Simulation summary

r²SCAN run on La12MgFe6 (space group Im-3) finished: Mg quadrupolar coupling magnitude = 0.835 MHz, highest nuclear quadrupole resonance frequency of magnesium = 0.247 MHz, iron electric field gradient (Vzz) = 3.20 ×10²¹ V/m², η of the EFG at Fe = 0.25